Mo2Nb2S7Se (P3m1) | PBE (remark: doubtful) | DOS within ~0.4 eV of EF: 0.365 states/eV per atom
CuMn2SbSe4 (Cm) | PBEsol (remark: doubtful: the gap is so narrow that the bands may be inverted) | hole effective mass (harmonic mean over directions): 0.904 m₀
RhCu3 (Cmmm), +1.5% biaxial strain in the (001) plane | PBE (remark: doubtful) | average in-plane stress (σxx + σyy)/2 (tensile > 0): 3.594 GPa
InO7ScSi2 (C2/m) | PBEsol | energy relative to the C2 ordering: -1.639 meV/atom